HSE06 on r2SCAN geometries run on melt-quenched amorphous InGaZnO4 (quench rate 270 K/ps), O atom (bonded to 1 In and 2 Ga; 2.72 Å from the defect) at an O vacancy (charge 0; the missing O was bonded to 3 In and 1 Ga; nearest metals In at 1.5 Å, In at 2.1 Å, In at 2.4 Å, Ga at 2.8 Å and In at 3.7 Å) (remark: such values missed their lab check; a learned potential made the glass) finished: quadrupole coupling C_Q of ¹⁷O = 6.50 MHz
HSE06 on r2SCAN geometries run on amorphous 1:4:1 indium-gallium-zinc oxide, O atom (bonded to 3 Ga; 2.96 Å from the defect) at an O vacancy (charge 0; the missing O was bonded to 1 In and 2 Ga; nearest metals Ga at 1.3 Å, Ga at 1.6 Å, In at 2.2 Å, In at 3.4 Å and Ga at 3.4 Å) (remark: such values missed their lab check; a learned potential made the glass) finished: quadrupole coupling C_Q of ¹⁷O = 6.19 MHz
HSE06 on r2SCAN geometries run on amorphous 4:2:3 indium-gallium-zinc oxide, O atom (bonded to 2 In and 1 Ga at 1.84 to 2.14 Å), sample 2, generated by quenching, no defect introduced (remark: such values missed their lab check; a learned potential made the glass; the sign means little, as η is near 1) finished: quadrupole coupling C_Q of ¹⁷O = -3.48 MHz
r2SCAN run on amorphous 2:1:1 indium-gallium-zinc oxide, O atom (neighbours Ga at 1.90 Å (which has 5 O), In at 2.05 Å (4 O), In at 2.20 Å (5 O), In at 2.38 Å (7 O); 2.59 Å from the defect) at an O vacancy holding one H (charge +1; as H on metal; the missing O was bonded to 3 In and 1 Zn; nearest metals Zn at 1.9 Å, In at 2.2 Å, In at 2.4 Å, In at 2.6 Å and In at 3.5 Å) (remark: such values missed their lab check; a learned potential made the glass) finished: quadrupole coupling C_Q of ¹⁷O = 3.15 MHz, field-gradient asymmetry η = 0.40
LAK on r2SCAN geometries run on amorphous indium gallium oxide with an atomic In:Ga ratio of 2:1, O atom (bonded to 4 In; 2.76 Å from the defect) at an O vacancy holding one H (charge +1; as H on metal; the missing O was bonded to 2 In and 1 Ga; nearest metals In at 1.9 Å, In at 2.1 Å, Ga at 2.6 Å, Ga at 3.1 Å and Ga at 3.3 Å) (remark: such values missed their lab check; a learned potential made the glass) finished: quadrupole coupling C_Q of ¹⁷O = -1.71 MHz
r2SCAN run on amorphous In-Ga-Zn oxide (In:Ga:Zn = 3:1:2), O atom (bonded to 2 In and 2 Zn; 2.89 Å from the defect) at interstitial H (charge -1; as H on metal; nearest metals Zn at 1.6 Å, In at 2.1 Å, Zn at 2.6 Å, Zn at 2.7 Å and Zn at 3.1 Å) (remark: such values missed their lab check; a learned potential made the glass; usually not the lowest form at this charge; the sign means little, as η is near 1) finished: quadrupole coupling C_Q of ¹⁷O = 3.84 MHz, field-gradient asymmetry η = 0.90
LAK on r2SCAN geometries run on amorphous In-Ga oxide (In:Ga = 1:2), O atom (bonded to 3 In and 1 Ga; 3.40 Å from the defect) at interstitial H (charge +1; as a hydroxyl; nearest metals Ga at 2.3 Å, In at 2.5 Å, Ga at 2.7 Å, Ga at 2.8 Å and In at 3.1 Å) (remark: such values missed their lab check; a learned potential made the glass) finished: quadrupole coupling C_Q of ¹⁷O = 1.30 MHz
LAK on r2SCAN geometries run on amorphous indium gallium oxide with an atomic In:Ga ratio of 1:1, O atom (bonded to 1 In and 2 Ga; 2.76 Å from the defect) at interstitial H (charge +1; as a hydroxyl; nearest metals Ga at 2.4 Å, In at 2.6 Å, In at 2.6 Å, In at 2.9 Å and In at 3.2 Å) (remark: such values missed their lab check; a learned potential made the glass) finished: quadrupole coupling C_Q of ¹⁷O = 5.12 MHz
LAK on r2SCAN geometries run on amorphous 3:1:1 indium-gallium-zinc oxide, O atom (bonded to 2 In and 1 Zn; 3.11 Å from the defect) at interstitial H (charge -1; as H on metal; nearest metals In at 1.9 Å, In at 2.0 Å, In at 2.7 Å, Zn at 2.9 Å and In at 3.2 Å) (remark: such values missed their lab check; a learned potential made the glass; usually not the lowest form at this charge; includes a lasting rearrangement of the glass) finished: quadrupole coupling C_Q of ¹⁷O = 4.72 MHz
r2SCAN run on glassy In2O3, O atom (bonded to 3 In; 2.87 Å from the defect) at an O vacancy (charge +2; the missing O was bonded to 3 In; nearest metals In at 2.2 Å, In at 2.4 Å, In at 2.6 Å, In at 3.2 Å and In at 3.6 Å) (remark: such values missed their lab check; a learned potential made the glass) finished: quadrupole coupling C_Q of ¹⁷O = 5.19 MHz, field-gradient asymmetry η = 0.61
HSE06 on r2SCAN geometries run on amorphous 10:1:1 indium-gallium-zinc oxide, O atom (bonded to 2 In and 1 Ga; 3.79 Å from the defect) at interstitial H (charge -1; as a hydroxyl; nearest metals Zn at 2.3 Å, Ga at 2.4 Å, In at 2.6 Å, In at 2.6 Å and In at 2.9 Å) (remark: such values missed their lab check; a learned potential made the glass; it may ionize in a larger cell; metals trap two of the electrons, and in HSE06 such forms are almost never as stable as charge +1; includes a lasting rearrangement of the glass) finished: quadrupole coupling C_Q of ¹⁷O = 6.09 MHz
r2SCAN run on amorphous indium gallium oxide with an atomic In:Ga ratio of 1:5, O atom (bonded to 2 In and 2 Ga; 3.35 Å from the defect) at interstitial H (charge -1; as a hydroxyl; nearest metals Ga at 2.5 Å, Ga at 2.5 Å, Ga at 2.7 Å, Ga at 3.0 Å and Ga at 3.1 Å) (remark: such values missed their lab check; a learned potential made the glass; metals trap two of the electrons, and in HSE06 such forms are almost never as stable as charge +1; includes a lasting rearrangement of the glass) finished: quadrupole coupling C_Q of ¹⁷O = 2.17 MHz, field-gradient asymmetry η = 0.43
r2SCAN run on glassy Ga2O3, O atom (bonded to 3 Ga; 2.75 Å from the defect) at an O vacancy (charge +2; the missing O was bonded to 3 Ga; nearest metals Ga at 2.2 Å, Ga at 2.4 Å, Ga at 2.7 Å, Ga at 3.4 Å and Ga at 3.5 Å) (remark: such values missed their lab check; a learned potential made the glass) finished: quadrupole coupling C_Q of ¹⁷O = 5.08 MHz, field-gradient asymmetry η = 0.87
HSE06 on r2SCAN geometries run on amorphous indium zinc oxide with an atomic In:Zn ratio of 2:1, O atom (bonded to 3 In and 1 Zn at 2.08 to 2.25 Å), sample 2, generated by quenching, no defect introduced (remark: such values missed their lab check; a learned potential made the glass) finished: quadrupole coupling C_Q of ¹⁷O = -2.32 MHz
HSE06 on r2SCAN geometries run on amorphous 1:1:2 indium-gallium-zinc oxide, O atom (bonded to 2 Ga and 1 Zn at 1.82 to 1.92 Å), sample 2, generated by quenching, no defect introduced (remark: such values missed their lab check; a learned potential made the glass) finished: quadrupole coupling C_Q of ¹⁷O = 5.59 MHz
LAK on r2SCAN geometries run on amorphous In-Ga-Zn oxide (In:Ga:Zn = 5:1:6), O atom (bonded to 1 In and 3 Zn; 3.10 Å from the defect) at an O vacancy holding two H (charge +2; as one H on metal and a hydroxyl; the missing O was bonded to 2 In and 1 Ga; nearest metals Ga at 1.7 Å, In at 2.1 Å, Zn at 3.2 Å, In at 3.3 Å and Zn at 3.4 Å) (remark: such values missed their lab check; a learned potential made the glass) finished: quadrupole coupling C_Q of ¹⁷O = 3.58 MHz
HSE06 on r2SCAN geometries run on amorphous In-Ga-Zn oxide (In:Ga:Zn = 4:1:1), O atom (bonded to 2 Ga and 1 Zn; 2.85 Å from the defect) at an O vacancy (charge 0; the missing O was bonded to 2 In and 2 Ga; nearest metals Ga at 1.5 Å, Ga at 1.7 Å, In at 2.3 Å, In at 2.4 Å and Ga at 3.4 Å) (remark: such values missed their lab check; a learned potential made the glass; the structure isn't a minimum in HSE06) finished: quadrupole coupling C_Q of ¹⁷O = 4.12 MHz
HSE06 on r2SCAN geometries run on amorphous 1:1:4 indium-gallium-zinc oxide, O atom (bonded to 1 In, 1 Ga and 2 Zn at 1.90 to 2.26 Å), sample 2, generated by quenching, no defect introduced (remark: such values missed their lab check; a learned potential made the glass) finished: quadrupole coupling C_Q of ¹⁷O = -3.44 MHz
HSE06 on r2SCAN geometries run on amorphous 2:2:1 indium-gallium-zinc oxide, O atom (bonded to 3 In and 1 Zn at 2.06 to 2.29 Å), sample 3, generated by quenching, no defect introduced (remark: such values missed their lab check; a learned potential made the glass) finished: quadrupole coupling C_Q of ¹⁷O = 2.05 MHz
r2SCAN run on amorphous 1:3:6 indium-gallium-zinc oxide, O atom (bonded to 3 Zn; 3.41 Å from the defect) at an O vacancy (charge 0; the missing O was bonded to 2 Ga and 2 Zn; nearest metals Ga at 1.4 Å, Ga at 1.6 Å, Zn at 2.1 Å, Zn at 2.5 Å and Zn at 3.3 Å) (remark: such values missed their lab check; a learned potential made the glass) finished: quadrupole coupling C_Q of ¹⁷O = 4.38 MHz, field-gradient asymmetry η = 0.38
LAK on r2SCAN geometries run on amorphous In-Ga-Zn oxide (In:Ga:Zn = 5:1:3), O atom (bonded to 3 In and 1 Zn; 2.70 Å from the defect) at interstitial H (charge -1; as H on metal; nearest metals Zn at 1.7 Å, Zn at 1.8 Å, Zn at 1.9 Å, In at 3.3 Å and In at 3.3 Å) (remark: such values missed their lab check; a learned potential made the glass; usually not the lowest form at this charge) finished: quadrupole coupling C_Q of ¹⁷O = 2.15 MHz
r2SCAN run on amorphous indium zinc oxide with an atomic In:Zn ratio of 1:3, O atom (bonded to 1 In and 3 Zn; 2.77 Å from the defect) at an O vacancy holding one H (charge -1; as H on metal; the missing O was bonded to 1 In and 3 Zn; nearest metals Zn at 1.5 Å, Zn at 1.7 Å, Zn at 1.8 Å, Zn at 2.6 Å and Zn at 2.9 Å) (remark: such values missed their lab check; a learned potential made the glass; metals trap two of the electrons, and in HSE06 such forms are almost never as stable as charge +1) finished: quadrupole coupling C_Q of ¹⁷O = 3.01 MHz, field-gradient asymmetry η = 0.20
HSE06 on r2SCAN geometries run on amorphous gallium zinc oxide with an atomic Ga:Zn ratio of 1:5, O atom (bonded to 4 Zn at 1.93 to 2.06 Å), sample 1, generated by quenching, no defect introduced (remark: such values missed their lab check; a learned potential made the glass) finished: quadrupole coupling C_Q of ¹⁷O = 3.52 MHz
LAK on r2SCAN geometries run on amorphous gallium zinc oxide with an atomic Ga:Zn ratio of 1:1, O atom (bonded to 2 Ga and 1 Zn at 1.86 to 1.98 Å), sample 1, generated by quenching, no defect introduced (remark: such values missed their lab check; a learned potential made the glass) finished: quadrupole coupling C_Q of ¹⁷O = 4.64 MHz
HSE06 on r2SCAN geometries run on amorphous 2:1:2 indium-gallium-zinc oxide, O atom (bonded to 3 In and 1 Ga; 2.70 Å from the defect) at an O vacancy (charge +2; the missing O was bonded to 3 In and 1 Zn; nearest metals In at 2.1 Å, Zn at 2.1 Å, In at 2.3 Å, In at 2.7 Å and In at 3.3 Å) (remark: such values missed their lab check; a learned potential made the glass) finished: quadrupole coupling C_Q of ¹⁷O = 2.62 MHz
LAK on r2SCAN geometries run on amorphous indium gallium oxide with an atomic In:Ga ratio of 3:1, O atom (bonded to 1 In and 2 Ga; 3.61 Å from the defect) at interstitial H (charge +1; as a hydroxyl; nearest metals In at 2.5 Å, In at 2.7 Å, In at 2.7 Å, In at 2.9 Å and In at 3.0 Å) (remark: such values missed their lab check; a learned potential made the glass; includes a lasting rearrangement of the glass) finished: quadrupole coupling C_Q of ¹⁷O = -4.71 MHz
HSE06 on r2SCAN geometries run on amorphous 3:2:1 indium-gallium-zinc oxide, O atom (bonded to 1 In and 2 Ga; 3.80 Å from the defect) at interstitial H (charge +1; as a hydroxyl; nearest metals Ga at 2.4 Å, In at 2.6 Å, In at 2.9 Å, In at 2.9 Å and In at 3.1 Å) (remark: such values missed their lab check; a learned potential made the glass; includes a lasting rearrangement of the glass; the sign means little, as η is near 1) finished: quadrupole coupling C_Q of ¹⁷O = 6.03 MHz
LAK on r2SCAN geometries run on amorphous indium zinc oxide with an atomic In:Zn ratio of 1:2, O atom (bonded to 1 In and 3 Zn at 1.98 to 2.15 Å), sample 2, generated by quenching, no defect introduced (remark: such values missed their lab check; a learned potential made the glass) finished: quadrupole coupling C_Q of ¹⁷O = 2.90 MHz
LAK on r2SCAN geometries run on amorphous gallium zinc oxide with an atomic Ga:Zn ratio of 1:2, O atom (bonded to 2 Ga and 1 Zn; 2.23 Å from the defect) at interstitial H (charge +1; as a hydroxyl; nearest metals Zn at 2.5 Å, Zn at 2.5 Å, Zn at 2.5 Å, Zn at 2.9 Å and Ga at 2.9 Å) (remark: such values missed their lab check; a learned potential made the glass) finished: quadrupole coupling C_Q of ¹⁷O = 4.19 MHz
r2SCAN run on amorphous In-Ga-Zn oxide (In:Ga:Zn = 1:3:2), O atom (bonded to 1 In, 1 Ga and 2 Zn; 3.70 Å from the defect) at interstitial H (charge -1; as a hydroxyl; nearest metals Zn at 2.5 Å, In at 2.7 Å, Ga at 2.8 Å, In at 2.8 Å and In at 3.0 Å) (remark: such values missed their lab check; a learned potential made the glass; metals trap two of the electrons, and in HSE06 such forms are almost never as stable as charge +1; includes a lasting rearrangement of the glass) finished: quadrupole coupling C_Q of ¹⁷O = -3.41 MHz, field-gradient asymmetry η = 0.88